First-principles data

At the HSE06-D3//r²SCAN+rVV10 level, Bi(OtBu)3 adsorbed on α-cristobalite SiO2(101) with 4.9 single silanols per nm² (molecularly adsorbed at 0.61 per nm²) (remark: the same calculation in r2SCAN+rVV10 missed its lab check) shows an adsorption energy (negative if bound) of -1.76 eV.
At the LAK on r²SCAN geometries level, a Zn atom (neighbours O at 1.93, 1.97, 2.05 and 2.11 Å; H at 1.73 Å; nearest metal In at 3.16 Å; 1.73 Å from the defect) at interstitial H (charge 0; as H on metal; nearest metals Zn at 1.7 Å, Zn at 2.7 Å, Zn at 2.8 Å, Ga at 2.9 Å and Zn at 3.0 Å) in amorphous InGaZnO4 (remark: a learned potential made the glass; the isotropic part lacks core polarization; this form is never the stable one in HSE06) shows an isotropic ⁶⁷Zn hyperfine coupling of -7.5 MHz, a principal ⁶⁷Zn hyperfine value (smallest in size) of -10.7 MHz, a principal ⁶⁷Zn hyperfine value (middle in size) of 15.3 MHz and a principal ⁶⁷Zn hyperfine value (largest in size) of -27.2 MHz.